When Ba on Al's site in ScAl7N8 [Cm] (an ordered alloy, on the 2a site with 4 N neighbours at a mean 1.91 Å, with the pure elements as reservoirs) is calculated with rev-vdW-DF2 with HSE06 band edges (remark: not converged with the cell's size; not checked against measurements), the defect formation energy E^f for a mid-gap Fermi level is 5.36 eV and the defect charge state q (E$_{F}$ at midgap) is -1 e.
When arsenic replacing nitrogen in Al$_{7}$BN$_{8}$ [No. 8] (ordered alloy, lattice site 2a, coordination shell B ×1, Al ×3 at avg. 1.83 Å, μ$_{i}$ = μ$_{i}$(pure element)) is calculated with rev-vdW-DF2 with HSE06 band edges (remark: not converged with the cell's size; not checked against measurements), the defect formation energy E^f for a mid-gap Fermi level is 5.49 eV and the defect charge state q (E$_{F}$ at midgap) is 0.00 e.
When interstitial Pt in GaAlSb2 [P-4m2] (an ordered alloy, with the pure elements as reservoirs) is calculated with rev-vdW-DF2 with HSE06 band edges (remark: a lower state may be missing; not checked against measurements), the defect formation energy E^f for a mid-gap Fermi level is 0.85 eV and the defect charge state q (E$_{F}$ at midgap) is 0.00 e.
We ran HSE06 hybrid DFT on nickel at an interstitial site in bixbyite Dy$_{2}$O$_{3}$ (Δμ$_{i}$ = 0 for all elements, relative to the elemental phases) (remark: a lower state may be missing; a hybrid suits this metal reservoir poorly; the guest's 4f shell is frozen; not checked against measurements) and found that its defect formation energy E^f for a mid-gap Fermi level is 1.80 eV, its defect charge state q (E$_{F}$ at midgap) is 2 e, its defect formation energy of the +3 charge state for E$_{F}$ at the valence band edge is -3.81 eV, its defect formation energy of the +2 charge state for E$_{F}$ at the valence band edge is -3.66 eV, its defect formation energy of the +1 charge state for E$_{F}$ at the valence band edge is -0.91 eV and its defect formation energy of the 0 charge state for E$_{F}$ at the valence band edge is 2.92 eV.
We ran HSE06 hybrid DFT on bismuth replacing aluminum in ordered Ga$_{0.25}$Al$_{0.75}$P [No. 215] (chemically ordered alloy, elemental reservoirs (Δμ$_{i}$ = 0 for all species)) (remark: not checked against measurements) and found that its defect formation energy E^f for a mid-gap Fermi level is 3.35 eV, its defect charge state q (E$_{F}$ at midgap) is 1 e, its defect formation energy of the +2 charge state for E$_{F}$ at the valence band edge is 1.46 eV, its defect formation energy of the +1 charge state for E$_{F}$ at the valence band edge is 2.20 eV and its defect formation energy of the 0 charge state for E$_{F}$ at the valence band edge is 3.50 eV.
We ran HSE06 hybrid DFT on Sn on Zn's site in MgZnSe2 [P-4m2] (an ordered alloy, with the pure elements as reservoirs) (remark: not checked against measurements) and found that its defect formation energy E^f for a mid-gap Fermi level is 2.06 eV, its defect charge state q (E$_{F}$ at midgap) is 1 e, its defect formation energy of the +2 charge state for E$_{F}$ at the valence band edge is -0.74 eV, its defect formation energy of the +1 charge state for E$_{F}$ at the valence band edge is 0.59 eV and its defect formation energy of the 0 charge state for E$_{F}$ at the valence band edge is 2.22 eV.
We ran r2SCAN with HSE06 band edges on Cd on Ga's site in luzonite Ga3AlAs4 [P-43m] (an ordered alloy, with the pure elements as reservoirs) (remark: not checked against measurements) and found that its defect formation energy E^f for a mid-gap Fermi level is 0.81 eV and its defect charge state q (E$_{F}$ at midgap) is -1 e.
When potassium replacing aluminum in MgAl$_{2}$O$_{4}$ spinel [No. 227] (Δμ$_{i}$ = 0 for all elements, relative to the elemental phases) is calculated with HSE06 hybrid DFT (remark: not checked against measurements), the defect formation energy E^f for a mid-gap Fermi level is 8.37 eV, the defect charge state q (E$_{F}$ at midgap) is -2 e, the defect formation energy of the +2 charge state for E$_{F}$ at the valence band edge is 11.21 eV, the defect formation energy of the +1 charge state for E$_{F}$ at the valence band edge is 11.32 eV, the defect formation energy of the 0 charge state for E$_{F}$ at the valence band edge is 12.11 eV and the defect formation energy of the -1 charge state for E$_{F}$ at the valence band edge is 13.71 eV.